Task: estimate the r²SCAN result for Al6Ge (space group R-3).
Answer: formation energy 0.1 eV per atom

Q: What does r²SCAN give for Li2Fe3N3 (space group Cm)?
A: The formation energy is -0.3 eV per atom.